A Cu dopant on a Ni site in intermetallic Ti2NiAu [P4mm] (1 in 8) was studied in r²SCAN, where its unit-cell parameter a equals 3.172 angstrom, its cell parameter along the c axis equals 6.020 angstrom, its avg. dopant–NN distance (14 neighbors) equals 2.856 angstrom and its relative change in mean atomic volume equals 0.302 %.
Within r²SCAN, CsRbCaCl4 [I4mm] is found to have a unit-cell parameter a of 5.354 angstrom, a cell parameter along the c axis of 16.94 angstrom, a density of 2.738 g/cm³, an average nearest-neighbour interatomic distance of 2.879 angstrom and a closest atom–atom distance of 2.678 angstrom.
lanthanum aluminum iodide (La3Al2I2) [P-1] was studied in r²SCAN, where its unit-cell parameter a equals 4.352 angstrom, its lattice parameter b equals 10.23 angstrom and its cell parameter along the c axis equals 11.33 angstrom.
A Sb dopant on a Te site in copper gallium telluride (CuGa2Te4) [P-42m] (1 in 16) was studied in r²SCAN, where its unit-cell parameter a equals 5.723 angstrom, its cell parameter along the c axis equals 6.297 angstrom, its avg. dopant–NN distance (3 neighbors) equals 2.630 angstrom and its relative change in mean atomic volume equals -0.243 %.
Within r²SCAN, Ga4P3Sb [I-42m] is found to have a unit-cell parameter a of 5.622 angstrom and a cell parameter along the c axis of 11.21 angstrom.
Se substituting for S in Y3InS [Cmcm] (1 in 6) was studied in r²SCAN, where its unit-cell parameter a equals 3.984 angstrom, its lattice parameter b equals 12.98 angstrom, its cell parameter along the c axis equals 10.33 angstrom, its avg. dopant–NN distance (6 neighbors) equals 2.781 angstrom and its relative change in mean atomic volume equals 0.972 %.
intermetallic Ti3Ta2NbRu6 [P4mm] was studied in r²SCAN, where its unit-cell parameter a equals 4.392 angstrom and its cell parameter along the c axis equals 9.372 angstrom.
Hf3AuGa3 [C2/m] was studied in r²SCAN, where its unit-cell parameter a equals 10.19 angstrom, its lattice parameter b equals 4.015 angstrom, its cell parameter along the c axis equals 13.16 angstrom, its density equals 12.27 g/cm³, its average nearest-neighbour interatomic distance equals 2.608 angstrom and its ∠(a, c) of the conventional cell equals 108.7 °.